[RPBE] Mn substituting for Al at the (211) twin boundary in θ-CuAl2, 1.36 solute atoms per nm² (remark: not checked against measurements; may include another fault beside the boundary): segregation energy at the most favorable site relative to the corresponding bulk CuAl2 site, negative if segregating = -0.43 eV